DFT results

MoFe3Te4 (P-43m) was studied in MACE-MPA-0 (machine-learned potential), where its volume equals 25.5 Å³ per atom.

ZrCo5Al2 (R-3m, #166) was studied in MACE-MPA-0 (machine-learned potential), where its volume equals 12.7 Å³ per atom.